{"compound": "hexagonal Mn₃Ge", "space_group": "P6₃/mmc, hexagonal", "system": "(0001) face, 4.1-Å-thick slab", "method": "DFT (r2SCAN)", "density of states within about 0.2 eV of the Fermi level [states/eV per atom]": 0.951, "spin polarisation near the Fermi level [%]": 36.46, "largest spin moment on one atom [μB]": 2.805}
{"compound": "cubic CaYAuSn", "space_group": "F4̄3m, cubic", "system": "Zr-for-Ca substitution, 12.5% Zr doping", "method": "rev-vdW-DF2", "density of states within about 0.4 eV of the Fermi level [states/eV per atom]": 0.461}